IrIn3 in Cmcm, V_In[0] defect (12-fold site), periodic cell with 24 atoms
functional: GGA-PBEsol
N(E) within ~0.4 eV of EF: 0.423 states/eV per atom